| crystal | space group | case | functional | remark | intrinsic resistivity at 300 K [μΩ cm] | measured |
|---|---|---|---|---|---|---|
| Ni3Ga2Al | #164 | - | DFT-PBEsol | - | 8.8 | - |
| V2CGe | #194 | +3.38% shear, axes [1-100] and [11-20] | DFT (r2SCAN) | - | 27.5 | unstrained V2CGe (P63/mmc): resistivity = 36 μΩ cm (300 K) |
| RuIr3 | #139 | - | DFT-PBEsol | - | 5.3 | - |
| Ti3Ru | #71 | - | DFT-PBEsol | - | 33.7 | - |
| Hf4ZnSnN2 | #187 | - | DFT-PBEsol | - | 28.6 | - |
| LaPt2Zn3 | #191 | lattice parameters set to SrPt2Zn3 values | DFT-PBEsol | - | 14.7 | - |
| ordered Ba0.5Sr0.5 | #221 | - | DFT (r2SCAN) | - | 42.5 | - |
| CaAuGaAl2 | #107 | - | DFT-PBEsol | - | 11.2 | - |
| Mg2GaSn | #139 | lattice parameters set to Mg2AlSn values | DFT-PBEsol | - | 9.0 | - |
| CoPtSi4 | #123 | pressure: 6 GPa | DFT-PBEsol | - | 13.3 | - |
| ZrCoGe2Si2 | #160 | lattice parameters set to TiCoGe2Si2 values | DFT (r2SCAN) | - | 17.4 | - |
| V6PtCd | Pm-3 | on the lattice of V6PtIn | DFT-PBEsol | doubtful | 118.0 | - |
| SrCu4In | #216 | lattice parameters set to CaCu4In values | DFT (r2SCAN) | - | 15.1 | - |
| BaMg2Au | R3m | - | DFT (r2SCAN) | - | 31.0 | - |
| Zr2NbVN4 | #25 | - | DFT (r2SCAN) | - | 52.7 | - |
| CaMgAl | #189 | - | DFT-PBEsol | - | 29.2 | - |
| Ta3TiW4 | #65 | - | DFT-PBEsol | - | 10.2 | - |
| ZrVW4 | #216 | lattice parameters set to ZrNbW4 values | DFT (r2SCAN) | - | 20.8 | - |
| CaZrPt2 | #123 | - | DFT (r2SCAN) | - | 18.6 | - |
| Ta4GaSiN2 | #187 | - | DFT-PBEsol | - | 53.5 | - |
| BaSrGa2Ge2 | P4mm | - | DFT-PBEsol | - | 33.5 | - |
| YNi2In | #194 | - | DFT (r2SCAN) | - | 22.6 | - |
| AuAgCu | #107 | - | DFT (r2SCAN) | - | 3.3 | - |
| ordered Pd2Ge0.5Si0.5 | #99 | - | DFT-PBEsol | - | 25.2 | - |
| ordered Ba0.75Sr0.25 | #225 | - | DFT-PBEsol | - | 50.0 | - |
| W7Ru | #12 | - | DFT-PBEsol | - | 25.6 | - |
| V2MoSi | #131 | - | DFT-PBEsol | - | 64.9 | - |
| Mg2LaPt2 | #139 | - | DFT (r2SCAN) | - | 13.6 | - |
| LaGa2Al2 | #139 | - | DFT (r2SCAN) | - | 20.8 | - |
| Zn2CuAl | #65 | - | DFT-PBEsol | - | 6.3 | - |
| V2Pd | #69 | - | DFT-PBEsol | - | 31.8 | - |
| Ti2WB2 | P4/mbm | - | DFT (r2SCAN) | - | 12.2 | - |